DFT results

Task: estimate the ωB97M-V/SMD//B3LYP-D4 with no outer waters result for [Y(C6H4O7)(H2O)5]− in water (dodecahedral, singlet, ligand bound by 1 alcohol O and 2 carboxyl O; ligand, in any protonation state: citrate).
Answer: Wiberg bond order between yttrium and the ligand's alcohol oxygen 0.55, Y-O(carboxyl) bond order (Wiberg) 0.38, lowest Y–H2O bond order (Wiberg) 0.27 and Y–H₂O Wiberg bond order (highest value) 0.29